formula  space group  functional  remark  result
ZnHfF₆  R3̄, rhombohedral  DFT-r2SCAN  the crystal is unstable  hydrolysis reaction energy ΔE for HF generation 0.17 eV per H₂O
BaAuF₅  Cmme, orthorhombic  DFT-r2SCAN  -  V/N 16.9 Å³/atom
Cd₂InTaO₆  P2₁/c, monoclinic  an optimally tuned hybrid (PBE-based)  -  tuned short-range Hartree–Fock exchange fraction 22.7 %; spatial spread of the Wannier orbital on which the hybrid functional is tuned 1.10 Å²
Pb₂PtI₆  P1̄, triclinic  r2SCAN+rVV10  -  crystal density 6.28 g cm⁻³; energy relative to competing phases 30 meV/atom; atomisation energy per atom 2.85 eV atom⁻¹